Computed values

With r²SCAN, we obtain for the Ni-Pd-Al compound NiPd<sub>4</sub>Al (Cmmm) a magnitude of the Al quadrupole coupling constant of 1.93 MHz and a maximum aluminum nuclear quadrupole resonance (NQR) frequency of 0.562 MHz. Calculations on AuRu<sub>2</sub>O<sub>3</sub>F<sub>6</sub> (Cm) with r²SCAN yield an electron effective mass m<sub>n</sub>* (density of states) of 1.1 mₑ, a conduction-band effective DOS at 300 K of 3e+19 per cm³, an energy separation to the next conduction band of the same spin of 0.56 eV, an energy separation to the opposite-spin conduction band minimum of 0.45 eV, a hole effective mass m<sub>p</sub>* of 2.3 mₑ and a valence band DOS mass of 2.6 mₑ. With r2SCAN shifted to the HSE06 gap, we obtain for Cu<sub>2</sub>CdGeSe<sub>4</sub> (Pc) a refractive index (589 nm, nearly ⊥ ab plane) of 3.02, an index of refraction along b at a wavelength of 589 nm of 3.24 and a refractive index at 589 nm for light polarized at 7° to a of 3.33. With r2SCAN+rVV10, we obtain for Ca2IBr3 (R-3m) a CBM effective mass of 0.73 mₑ.